one-shot HSE06 on r²SCAN+rVV10 orbitals and geometries run on a free-standing (110) film of 8 cation layers cut from cubic (Fm-3m) HfO2, with 3 H2O taken up on each face per 36 Å² cell (remark: not checked against measurements; the film left that phase as it relaxed, and what it became depends on the search) finished: surface excess energy per unit area relative to the parent crystal and gaseous H2O at 0 K, averaged over both sides = -0.773 J m⁻², E − E_ref (ref.: bulk monoclinic P21/c with isolated H2O at 0 K) = 21.4 meV per cation
LDA on r²SCAN+rVV10 geometries run on freestanding (101)-oriented ZrO2 thin film 6 cation layers thick, cut from the ferroelectric orthorhombic Pca2_1 phase, polar axis c, bare (remark: not checked against measurements; includes the effect of the field from its faces' net charge; it may have no barrier to the lower form; only metastable) finished: slab energy in excess of the bulk crystal divided by the total area of both surfaces = 1.921 J m⁻², energy measured from that of the bulk P21/c monoclinic structure = 781.0 meV per cation
r²SCAN on r²SCAN+rVV10 geometries run on freestanding (111)-oriented Hf0.5Zr0.5O2 thin film 5 cation layers thick, cut from the ferroelectric orthorhombic Pca2_1 phase, polar axis c, Hf and Zr in alternate planes, with 1 H2O taken up on each face per 45 Å² cell (remark: not checked against measurements; includes the effect of the field from its faces' net charge) finished: surface excess energy per unit area relative to the parent crystal and gaseous H2O at 0 K, averaged over both sides = 0.854 J m⁻², E − E_ref (ref.: bulk monoclinic P21/c with isolated H2O at 0 K) = 296.6 meV per cation